| Crystal | Case | Theory | Remark | Quadrupole coupling C_Q of ¹⁷O [MHz] |
|---|---|---|---|---|
| a-InGaZnO4 model prepared by cooling at 270 K/ps | O atom (bonded to 3 In and 1 Zn; 2.96 Å from the defect) at an O vacancy holding one H (charge +1; as H on metal; the missing O was bonded to 1 In and 3 Zn; nearest metals Zn at 1.9 Å, Zn at 2.3 Å, In at 2.6 Å, Zn at 2.9 Å and Ga at 3.2 Å) | HSE06 on r2SCAN geometries | such values missed their lab check; a learned potential made the glass; includes a lasting rearrangement of the glass | -2.23 |